Compound  Symmetry  Case  experiment  Functional  Remark  Result
Au<sub>3</sub>Ni  P4/mmm  -  -  revTPSS  -  calculated energy gap 0.00 eV
cubic Na<sub>3</sub>Sb  -  biaxially strained by +1.5% in the (001) plane  Na3Sb (hexagonal, P63/mmc): band gap 1.1 eV (n-type photocathode)  N12-SX  -  calculated energy gap 0.86 eV
Bi<sub>2</sub>Se<sub>3</sub>  P2<sub>1</sub>/m  -  Bi2Se3 (R-3m): formation enthalpy -140.2 kJ/mol, or -0.2906 eV/atom (298 K)  PET-OMAD-S (machine-learned potential)  -  ΔE<sub>f</sub> -0.38 eV/atom
CaSF  C2/m  -  -  WC  -  calculated energy gap 1.83 eV
Co<sub>2</sub>SrGe<sub>2</sub>  Fmmm  -  -  hybrid DFT (HSE06)  -  calculated energy gap 0.00 eV
Na<sub>6</sub>H<sub>4</sub>IBr  C2/m  -  -  DFT (PBEsol)  without LO-TO splitting  top zone-centre optical mode 744 cm-1
CdBeSi<sub>2</sub>As<sub>4</sub>  I-4  -  -  DFT (PBEsol)  doubtful  electron band mass 0.24 m₀
RuAg4  R-3m  on the lattice of RuPt4  -  PBEsol+SOC  doubtful  highest spin magnetic moment among all atomic sites 0.547 μ_B